DFT results

crystal, space group, system, method, remark, result
amorphous InGaZnO4 (cooled at 270 K/ps), -, "Zn atom (bonded to 4 O; 3.62 Å from the defect) at an O vacancy holding one H (charge +1; as H on metal; the missing O was bonded to 1 In, 1 Ga and 2 Zn; nearest metals Ga at 1.9 Å, In at 2.2 Å, Zn at 2.3 Å, Zn at 2.5 Å and Zn at 3.6 Å)", r2SCAN meta-GGA, such values missed their lab check; a learned potential made the glass; includes a lasting rearrangement of the glass, ⁶⁷Zn NQCC (C_Q) 19.5 MHz; EFG asymmetry parameter η 0.55
pair of neutral Sn and Sb atoms in vacuum, -, "zero of energy at infinitely separated atoms, lowest electronic state obtained", scalar-relativistic Hartree-Fock, not checked against measurements, pair potential V(r) at r = 1.4 Å 54.37 eV; pair potential V(r) at r = 1.5 Å 36.47 eV; pair potential V(r) at r = 1.6 Å 24.51 eV; pair potential V(r) at r = 1.8 Å 10.77 eV; pair potential V(r) at r = 2 Å 4.306 eV; pair potential V(r) at r = 2.2 Å 1.446 eV
otherwise H-covered Si(001)-2×1, -, "band of the symmetric Sn-H stretch of SnH3 bonded to Ge (one mode per cell) at the reacting site after the step SnH4(g) → SnH3* + H* (at the two atoms of one dimer (bare Ge and bare Ge)), 2.4 nm² cell", DFT (PBEsol), not checked against measurements; the product may have lower forms, infrared band strength per cell for out-of-plane polarisation 40 km/mol
α-quartz SiO2, P3221, "interstitial H next to interstitial O, charge -1, atom: O with 1 H at 0.96 Å and 1 Si at 1.68 Å, part of the defect", r²SCAN ΔSCF, such values missed their lab check, "O 1s core-level shift relative to the perfect crystal -2.06 eV; O 1s BE shift due to initial-state effects, relative to the perfect lattice -2.09 eV; final-state term of the O 1s CLS (referenced to the defect-free bulk) 0.03 eV"
a-Al₂O₃ with OH coverage of 7.2 nm⁻², -, "C atom (bonded to 3 H and B; C-B 1.61 Å) of intact adsorbed BMe3, surface concentration Γ = 0.90 nm⁻²", HSE06 ΔSCF on r²SCAN+rVV10 geometries, "its lab check passed, but had no case like this; one small patch, and a learned potential made the glass; the surface is metastable, as it has a lower form", "C 1s binding energy (referenced to the vacuum level of the adsorbate-free surface, calibrated to one measured line) 288.12 eV"
surface reaction Al(CH₃)₃Cl(ads) + TaCl₄(ads) → Al(CH₃)₂Cl(ads) + Ta(CH₃)Cl₄(ads) on Al-terminated Al₃Ta(110), -, -, harmonic transition-state theory on RPBE//rev-vdW-DF2, -, "log10(k_rev/s⁻¹) at 300 °C, per site at unit coverages 4.3"
"AlN(101̄0) with NH₂ on every surface Al and H on every surface N, one per atom", -, "reaction N-H* + AlMe2Cl → N-AlMeCl* + CH4 (first ligand exchange), surface cell area 0.93 nm²", transition-state theory on HSE06-D3(BJ)//r²SCAN+rVV10, r2SCAN+rVV10 missed its lab check on barriers, log10 of the reaction rate per free site in s⁻¹ from the gas at 1 Torr and 400 °C 3.6; log10(k/s⁻¹) from the adsorbed state at 100 °C -3.7; log10(k/s⁻¹) from the adsorbed state at 200 °C -0.2; log10(k/s⁻¹) from the adsorbed state at 300 °C 2.1; log10(k/s⁻¹) from the adsorbed state at 400 °C 3.7
gaseous SO(OH), -, name: hydroxooxosulfur, PBE0-D3(BJ)//ωB97X-D3(BJ), not checked against measurements, ionisation energy (vertical) 9.30 eV; adiabatic ionisation potential (AIP) 8.93 eV; vertical first electron affinity 0.45 eV; adiabatic EA 0.90 eV; anion vertical detachment energy 1.18 eV
reaction 2 MoO2Cl2(g) → Mo(s) + MoCl4(g) + 2 O2(g), -, -, RPBE//rev-vdW-DF2, "this method missed its lab check, putting depositions too far uphill", "electronic energy change of the reaction, ΔE 10.24 eV; thermodynamic driving force as ΔG of reaction at 200 °C, each gas at 1 bar 9.50 eV; thermodynamic driving force as ΔG of reaction at 300 °C, each gas at 1 bar 9.35 eV; thermodynamic driving force as ΔG of reaction at 400 °C, each gas at 1 bar 9.21 eV"
additional Mo atom in organosilicate glass (SiCOH) containing one CH3 group for every three Si, -, "+1 charge state, average over supercells", DD-PBE0 on r²SCAN geometries, not checked against measurements; the glass is a bond-switching model, energy barrier to migrate 10 Å from the most stable site 0.72 eV
TiRuP, P-62m, r2SCAN structure, DFT (PBEsol), -, "ρ₀λ product along a (constant mean free path approximation) 27.1 ×10⁻¹⁶ Ω m²; resistivity–mean free path product for transport along c, constant-λ approximation 7.42 ×10⁻¹⁶ Ω m²; resistivity-mean free path product ρλ in the constant-λ approximation (from the orientationally averaged conductivity) 14.4 ×10⁻¹⁶ Ω m²"
bare Co(0001), -, "(cyclopentadienyl)tris(dimethylamido)hafnium adsorbed, 0.84 nm² cell", rev-vdW-DF2//r²SCAN+rVV10, this method missed its lab check on desorption; crowded by its periodic images, "molecular adsorption energy, E(surface + molecule) − E(surface) − E(molecule) -1.52 eV"